Calculated properties

monoclinic AuNa5Br2Cl2 in C2/m; PET-MAD-S 1.6 (machine-learned potential); bulk modulus K 23 GPa
tetragonal AcSrO2I in I4mm; SevenNet-l3i5 (machine-learned potential); bulk modulus K 41 GPa
monoclinic CuSc2Ge2 in C2/m; MACE-MPA-0 (machine-learned potential); bulk modulus K 90 GPa
monoclinic Pd8PtFeMn2 in Cm; PET-OMat-S (machine-learned potential); bulk modulus K 154 GPa
monoclinic Mo3Ta3C5N in P2; r2SCAN; bulk modulus K 338 GPa
monoclinic MgKSbBr2Cl4 in C2; PET-OMat-S (machine-learned potential); bulk modulus K 14 GPa
monoclinic ZnMg3SrO5 in Cm; rigid-ion Morse (force field); bulk modulus K 103 GPa
Ti5Pd3 in P4/mmm; SevenNet-0 (machine-learned potential) (remark: doubtful: it relaxed to a cell whose proportions differ from the given one's by over 8%); bulk modulus K 149 GPa
triclinic Nb4Ga2AlScO16 in P1; MACE-MPA-0 (machine-learned potential); bulk modulus K 174 GPa
trigonal ordered Si0.5Ge0.125Sn0.375 in P3m1; PET-OMAD-S (machine-learned potential); bulk modulus K 61 GPa
Au2Ag7 in P-31m; PBEsol; bulk modulus K 131 GPa
orthorhombic FeRuP2 in Pmc2_1; SevenNet-0 (machine-learned potential) (remark: doubtful: it relaxed to a cell whose proportions differ from the given one's by over 8%); bulk modulus K 201 GPa